Computed values

compound & space group & functional & result \\
\hline
Ag2AuSnSe4 & I-42m, #121 & r2SCAN+rVV10 & R at λ = 450 nm 22 %; R at λ = 550 nm 17 %; R at λ = 633 nm 28 %; R at λ = 650 nm 29 % \\
LaAuAl & P-6m2, #187 & r²SCAN & average net Bader charge per La atom 1.51 e; average net Bader charge per Au atom -2.13 e; average net Bader charge per Al atom 0.63 e \\
Mg2FeSbO6 & R3, #146 & r2SCAN+U & magnitude of the spin contribution to the iron magnetic moment in the presence of SOC 3.98 μ_B \\
BaYS2F & P4/mmm, #123 & HSE06 & calculated direct band gap 3.22 eV; calculated Eg^SOC 2.86 eV \\
La5B2O2N4 & C2/m, #12 & r²SCAN & density of states at the Fermi level 0.22 per eV per atom \\
CaYSc2Se4 & P2/m & r²SCAN & R at λ = 450 nm 7 %; R at λ = 550 nm 20 %; R at λ = 633 nm 45 %; R at λ = 650 nm 49 % \\
C17H11N3 & P-1, #2 & r2SCAN+rVV10 & C–H nearest-neighbor distance 1.08 Å; C–N nearest-neighbor distance 1.28 Å; smallest carbon–carbon separation d_min 1.38 Å \\
BiCo2F9 & C2 & HSE06 & max abs(m) in Co atomic spheres 3.18 μ_B; max abs(m) in F atomic spheres 0.13 μ_B \\
CaSn(PO4)2 & C2/m & r²SCAN & valence-band separation Ev1 − Ev2 0.33 eV \\
C13H11FeN2O9 & P-1, #2 & r2SCAN+rVV10 & calculated bandgap 1.93 eV \\
C8H5Cl2NO & P21/c & r2SCAN+rVV10 & 2p orbital population per C atom (occupied states) 2.6; carbon 2p band centre (filled states only, valence band top at zero) -5.10 eV; 1s orbital population per H atom (occupied states) 0.6; hydrogen 1s band centre (filled states only, valence band top at zero) -6.13 eV; 2p orbital population per O atom (occupied states) 4.6; oxygen 2p band centre (filled states only, valence band top at zero) -3.90 eV \\
BaCaFeSe3 & Cmcm & r2SCAN+rVV10 & V/N 26.9 Å^3/atom \\